Pd1 Sc1 Si1 (space group P31m, trigonal) / DFT-PBEsol / N(E) within ~0.4 eV of E$_{F}$: 0.533 states/eV per atom